First-principles data

crystal & symmetry & functional & remark & formation energy [eV per atom] \\
\hline
Cr3Si-type PtNb$_3$ & - & HSE06 & - & -0.5 \\
Zr2CoSi2 & Immm & r2SCAN & - & -0.9 \\
Ba2SnS4 & Ama2 & r2SCAN+D3(BJ) & - & -1.8 \\
Ni7Al & I4/mmm & r2SCAN & - & -0.2 \\
Ti$_2$MgC & R3m & LDA & - & -0.5 \\
Li$_4$RbCsAs$_2$ & Pmm2 & PET-MAD-S 1.6+D3(BJ) (machine-learned potential) & - & -0.7 \\
AlAg$_2$Co$_3$ & C2/m & r2SCAN & doubtful: it includes the strain energy of another functional's geometry & 0.2 \\
beta-magnesium silver antimonide & P4/nmm & HSE06 & - & -0.3 \\
NaGaIn2Cl6 & R-3 & rev-vdW-DF2 & - & -1.3 \\
K$_2$Sr$_2$AsPO$_8$ & Amm2 & r2SCAN+D3(BJ) & doubtful: it includes the strain energy of another functional's geometry & -2.6 \\
CrZr$_5$ & Cmmm & LDA & doubtful: it includes the strain energy of another functional's geometry & 0.2 \\
AlCu$_2$Y$_3$ & P4/mmm & PBEsol & - & -0.3 \\
TlHg$_2$LiSe$_2$S$_2$ & C2 & MACE-MPA-0 (machine-learned potential) & - & -0.4 \\
Ga$_2$ScZr$_6$N$_3$ & C2/m & LDA & doubtful: it includes the strain energy of another functional's geometry & -1.2 \\
MgCd$_5$S$_4$Te$_2$ & P3m1 & r2SCAN & - & -0.8 \\
Zn$_3$CdGeO$_6$ & R3m & SevenNet-0+D3(BJ) (machine-learned potential) & - & -1.3 \\
CsH$_2$PO$_3$S & Cm & r2SCAN & - & -1.7 \\
Zn$_3$Ti$_2$Hf & P$\bar{3}$m1 & MS-B86bl & doubtful: it includes the strain energy of another functional's geometry & -0.2 \\
NbCuAg$_2$Te$_4$ & P$\bar{4}$2m & WC & doubtful: it includes the strain energy of another functional's geometry & -0.2 \\
Ru$_3$Ti$_3$BP$_2$ & P$\bar{6}$2m & HSE06 & doubtful: it includes the strain energy of another functional's geometry & -1.1 \\
CuAuRb$_2$Te$_2$ & C2/m & r2SCAN & - & -0.7 \\
Zn$_6$SeTe$_5$ & P$\bar{4}$m2 & WC & - & -0.3 \\
RhCoNb$_{10}$ & C2/m & HSE06 & - & -0.1 \\
HfRh6Ga & P4/mmm & LDA & doubtful: it includes the strain energy of another functional's geometry & -0.5 \\